DFT results

According to optB86b-vdW on r²SCAN geometries, vacancy-assisted chromium migration in zirconium boride (ZrB₂) [P6/mmm] (substituting for Zr, as a complex with a vacant Zr site) has a magnetic moment of Cr in the lowest-energy state of 1.40 μ_B.